Simulation summary

Ca$_{2}$TaSnO$_{6}$ in P4/mmm by LDA -> ΔH$_{f}$ -2.76 eV per atom
Ti$_{6}$VSiC$_{4}$ in P-6m2 by PBEsol -> ΔH$_{f}$ -0.73 eV per atom
CsHgIBr$_{2}$ in P4/mmm by r2SCAN -> ΔH$_{f}$ -1.19 eV per atom
Ti$_{2}$MoPtSi$_{4}$ in Pm by PBE (remark: doubtful: it includes the strain energy of another functional's geometry) -> ΔH$_{f}$ -0.47 eV per atom